DFT results

r2SCAN gives TiNb<sub>3</sub>C<sub>2</sub>As<sub>2</sub> (space group P3m1) an average net Bader charge per Ti atom of 1.58 e, an average net Bader charge per Nb atom of 1.50 e, an average net Bader charge per C atom of -1.90 e and an average net Bader charge per As atom of -1.14 e.

r2SCAN predicts that SrMgCu<sub>2</sub> (space group Pmmn) has an average net Bader charge per Sr atom of 1.32 e, an average net Bader charge per Mg atom of 1.27 e and an average net Bader charge per Cu atom of -1.29 e.